First-principles data

Na2PaI8 (space group C2/m) / r2SCAN+rVV10 / mean Bader charge (Na): 0.87 e / mean Bader charge (Pa): 2.13 e / mean Bader charge (I): -0.48 e
Ca5Al2Si3O14 (space group C2/c) / r²SCAN / mean Bader charge (Ca): 1.60 e / mean Bader charge (Al): 2.61 e / mean Bader charge (Si): 3.32 e / mean Bader charge (O): -1.66 e
monoclinic Mg2Pd4Pt3 (space group No. 12) / r²SCAN / mean Bader charge (Mg): 1.63 e / mean Bader charge (Pd): -0.35 e / mean Bader charge (Pt): -0.63 e
orthorhombic Ba2Mg5Ag3 (space group No. 72) / r²SCAN / mean Bader charge (Ba): 1.18 e / mean Bader charge (Mg): 0.77 e / mean Bader charge (Ag): -2.08 e
Cr2TiO5 (space group C2/c) / r2SCAN+U / mean Bader charge (Cr): 1.88 e / mean Bader charge (Ti): 2.39 e / mean Bader charge (O): -1.23 e
monoclinic CoRuRh2Ir4 (space group No. 10) / r²SCAN / mean Bader charge (Co): 0.46 e / mean Bader charge (Ru): 0.17 e / mean Bader charge (Rh): 0.07 e / mean Bader charge (Ir): -0.19 e
monoclinic ZnSnF4 (space group No. 15) / r²SCAN / mean Bader charge (Zn): 1.51 e / mean Bader charge (Sn): 1.67 e / mean Bader charge (F): -0.80 e
hexagonal RaGeTeO6 (space group No. 188) / r²SCAN / mean Bader charge (Ra): 1.74 e / mean Bader charge (Ge): 2.52 e / mean Bader charge (Te): 3.40 e / mean Bader charge (O): -1.28 e
tetragonal LiCoInF6 (space group No. 102) / r2SCAN+U / mean Bader charge (Li): 0.93 e / mean Bader charge (Co): 1.56 e / mean Bader charge (In): 2.20 e / mean Bader charge (F): -0.78 e
Na2NbReO6 (space group P21/c) / r²SCAN / mean Bader charge (Na): 0.90 e / mean Bader charge (Nb): 2.77 e / mean Bader charge (Re): 2.71 e / mean Bader charge (O): -1.21 e
monoclinic FeBr2·4H2O (space group No. 14) / r2SCAN+U+rVV10 / mean Bader charge (Fe): 1.48 e / mean Bader charge (O): -1.24 e / mean Bader charge (H): 0.61 e / mean Bader charge (Br): -0.70 e
orthorhombic In2GeS4 (space group No. 62) / r²SCAN / mean Bader charge (In): 1.40 e / mean Bader charge (Ge): 0.91 e / mean Bader charge (S): -0.93 e
monoclinic MnCu6Zn2 (space group No. 12) / r²SCAN / mean Bader charge (Mn): 0.60 e / mean Bader charge (Cu): -0.14 e / mean Bader charge (Zn): 0.12 e
CaPdAs (space group Pnma) / r²SCAN / mean Bader charge (Ca): 1.45 e / mean Bader charge (Pd): -0.59 e / mean Bader charge (As): -0.86 e
Sc3TiCo8 (space group R3m) / r²SCAN / mean Bader charge (Sc): 1.47 e / mean Bader charge (Ti): 1.28 e / mean Bader charge (Co): -0.71 e
tetragonal HfTa5Mo4 (space group No. 123) / r²SCAN / mean Bader charge (Hf): 0.77 e / mean Bader charge (Ta): 0.32 e / mean Bader charge (Mo): -0.59 e
LaYV2O8 (space group I-4m2) / r²SCAN / mean Bader charge (La): 2.25 e / mean Bader charge (Y): 2.33 e / mean Bader charge (V): 2.26 e / mean Bader charge (O): -1.14 e
rhombohedral AgCu3Cr8Se16 (space group No. 160) / r²SCAN / mean Bader charge (Ag): 0.36 e / mean Bader charge (Cu): 0.51 e / mean Bader charge (Cr): 1.24 e / mean Bader charge (Se): -0.74 e
monoclinic PbSnCl4 (space group No. 14) / r2SCAN+rVV10 / mean Bader charge (Pb): 1.36 e / mean Bader charge (Sn): 1.38 e / mean Bader charge (Cl): -0.68 e
orthorhombic Ba2ScGaS5 (space group No. 36) / r2SCAN+rVV10 / mean Bader charge (Ba): 1.48 e / mean Bader charge (Sc): 1.87 e / mean Bader charge (Ga): 1.28 e / mean Bader charge (S): -1.22 e
orthorhombic IrPd3Ge2 (space group No. 72) / r²SCAN / mean Bader charge (Ir): -0.59 e / mean Bader charge (Pd): -0.15 e / mean Bader charge (Ge): 0.53 e
orthorhombic Mn3Al (space group No. 47) / r²SCAN / mean Bader charge (Mn): -0.15 e / mean Bader charge (Al): 0.44 e
orthorhombic BaNi2As4 (space group No. 71) / r²SCAN / mean Bader charge (Ba): 1.42 e / mean Bader charge (Ni): -0.05 e / mean Bader charge (As): -0.33 e
hexagonal La2RuIn3 (space group No. 194) / r²SCAN / mean Bader charge (La): 1.26 e / mean Bader charge (Ru): -1.09 e / mean Bader charge (In): -0.48 e